crystal	system	theory	remark	result
the reaction CH3N(C)CH2CN(CH3)CH3* → CH3N(C)CH2CN(CH2)CH3* + H* on Ni(111)	-	optB88-vdW//rev-vdW-DF2	the same calculation in rev-vdW-DF2 missed its lab check	energy barrier for the surface reaction from the adsorbed initial state 0.92 eV
InGaZnO4 (space group R3m) doped with 3.1×10²¹ cm⁻³ Nb on 25% of the In sites	crystal with Ga and Zn in separate layers, periodic array of neutral dopants, at the undoped r2SCAN lattice, site symmetry 3m, no spin-orbit coupling	TASK on r2SCAN geometries	not checked against measurements; another form is close in energy, and other methods may prefer it; dopant states pin the Fermi level, so the carrier count is an estimate	band velocity relative to the undoped band's (corrected for the array's band folding, conduction band, at the level that 0.5 electrons per dopant would reach) 0.93; spectral weight kept by the unfolded band (conduction band, at the level that 0.5 electrons per dopant would reach) 83 %; share of the band on Nb (conduction band, at the level that 0.5 electrons per dopant would reach) 9.5 %; share of the band on the replaced atom before doping (conduction band, at the level that 0.5 electrons per dopant would reach) 5.9 %